Compound & Symmetry & Method & Result & measured \\
\hline
Li1 Mn2 O3 & C2/m & r2SCAN+U & volume 10 Å³/atom & - \\
barium aluminosilicate (BaAl2Si2O8) & P-3 & HSE06 & calculated least direct gap 6.92 eV & - \\
B22 C4 Si3 & Cm & r²SCAN & density 2.58 g/cm³; energy above competing phases 65 meV/atom; cohesive energy 6.27 eV/atom & - \\
manganese(II) oxide (MnO) & Pca2_1 & r2SCAN+U & shear modulus 23 GPa; Young's modulus 63 GPa & MnO (Fm-3m): Young's modulus 176 GPa (polycrystal, 298 K); MnO (cubic, Fm-3m): shear modulus 66 GPa (293 K, polycrystal average from single-crystal data) \\